Crystal	Theory	Remark	Thermochemical threshold energy at 0 K [eV]
gas-phase dissociative ionization e⁻ + SiMe2(CF3) → SiMe(CF3) + CH3⁺ + 2 e⁻	B2GP-PLYP-D3(BJ)//ωB97X-D3(BJ)	not checked against measurements	12.49